DFT-r2SCAN run on Al2PtCa in R3m, Na substitutional on Ca (NaCa), 1 in 8 (remark: doubtful) finished: D(E) averaged from about 0.4 eV below to about 0.4 eV above E_F = 0.365 states/eV per atom
DFT-HSE06 run on InSc3O in R-3m, P substitutional on O (PO), 1 in 7 finished: D(E) averaged from about 0.4 eV below to about 0.4 eV above E_F = 0.557 states/eV per atom
DFT-HSE06 run on CuAgPS4 in I-4, neutral S on the Ag site (SAg), 35-atom cell finished: D(E) averaged from about 0.4 eV below to about 0.4 eV above E_F = 0.419 states/eV per atom
r2SCAN+rVV10 run on Ni3YSi3 in I4/mmm finished: D(E) averaged from about 0.4 eV below to about 0.4 eV above E_F = 0.349 states/eV per atom
DFT-HSE06 run on GaTi2N MAX phase, Mo substitutional on Ti (MoTi), 1 in 16 finished: D(E) averaged from about 0.4 eV below to about 0.4 eV above E_F = 0.319 states/eV per atom
DFT-PBEsol run on Cr4MoNb in F-43m finished: D(E) averaged from about 0.4 eV below to about 0.4 eV above E_F = 1.286 states/eV per atom
DFT-HSE06 run on AlGaTi4N2 in P-6m2, neutral Ti vacancy (VTi) (site 2 of 2), 32-atom cell finished: D(E) averaged from about 0.4 eV below to about 0.4 eV above E_F = 0.287 states/eV per atom
DFT-r2SCAN run on Ni5Co4Fe4 in I4/m, neutral Ni vacancy (VNi) (next to 4 Fe and 8 Ni), 26-atom cell finished: D(E) averaged from about 0.4 eV below to about 0.4 eV above E_F = 0.696 states/eV per atom, degree of spin polarisation around E_F = -62.19 %, total magnetic moment per cell = 44.26 μB, largest local magnetic moment (spin contribution) = 3.112 μB
DFT-r2SCAN run on SrPdSi in P213, Ag substituting for Pd, 1 in 16 finished: D(E) averaged from about 0.4 eV below to about 0.4 eV above E_F = 0.299 states/eV per atom
AM05 run on Ni3La4Sb8 in Fmm2 finished: D(E) averaged from about 0.4 eV below to about 0.4 eV above E_F = 0.586 states/eV per atom
DFT (LDA) run on Ag2CuAl9 in P-3, neutral Cu-on-Ag antisite, 36-atom cell finished: D(E) averaged from about 0.4 eV below to about 0.4 eV above E_F = 0.355 states/eV per atom
DFT-HSE06 run on Ca2Pt3CuGa4 in P-4m2, Na substituting for Ca, 1 in 8 finished: D(E) averaged from about 0.4 eV below to about 0.4 eV above E_F = 0.354 states/eV per atom
r2SCAN+rVV10 run on AgPt4La in F-43m finished: D(E) averaged from about 0.4 eV below to about 0.4 eV above E_F = 0.556 states/eV per atom
DFT-r2SCAN run on Ga3CuIr4La2 in P-4m2 finished: D(E) averaged from about 0.4 eV below to about 0.4 eV above E_F = 0.427 states/eV per atom
DFT (LDA) run on Mn4MoV in F-43m, Ti substitutional on Mn (Ti_Mn), 1 in 16 finished: D(E) averaged from about 0.4 eV below to about 0.4 eV above E_F = 1.464 states/eV per atom
DFT-PBEsol run on Sn4V6Zr in C2/m, neutral N in an interstitial position (N_i), 33-atom cell (remark: doubtful: it relaxed to a cell whose proportions differ from the given one's by over 8%) finished: D(E) averaged from about 0.4 eV below to about 0.4 eV above E_F = 0.702 states/eV per atom